bare Pt(111), one impact of a neutral 6.8 eV Xe atom, incident at 30° from the normal, on a line that passes 1.38 Å from Pt at the top and 1.86 Å from Pt at the top, slab at 0 K, depths below the host's highest atom, negative above it / r2SCAN molecular dynamics (remark: one trajectory, not a mean) / kinetic energy of the slab (at 368.6 fs): 1.62 eV
F/Si(100) at a coverage of 13.5 atoms/nm² (starting from the clean p(2×2) buckled-dimer surface), one impact of a neutral 25 eV Ar atom, 0° off-normal, 0 K slab, initial line of flight 0.72 Å from F (1.0 Å above z = 0) and 1.81 Å from Si (0.2 Å below), depth z positive into the slab from the outermost host atom / r2SCAN molecular dynamics (remark: one trajectory, not a mean) / kinetic energy of the slab (at 41 fs): 10.66 eV / kinetic energy of the slab (at 55.1 fs): 12.01 eV / kinetic energy of the slab (at 105 fs): 6.86 eV / kinetic energy of the slab (at 158.2 fs): 9.50 eV / kinetic energy of the slab (at 185.2 fs): 9.19 eV / kinetic energy of the slab (at 238.8 fs): 9.93 eV
clean (110)-oriented tungsten surface, one impact of a neutral 25 eV Ar atom, perpendicular impact on a slab at 0 K, lateral offsets of 0.87 Å from an uppermost W and 0.84 Å from W lying 2.1 Å below the top, depth positive below the highest host atom / r2SCAN molecular dynamics (remark: one trajectory, not a mean) / kinetic energy of the slab (at 143.8 fs): 2.65 eV / kinetic energy of the slab (at 311.8 fs): 3.15 eV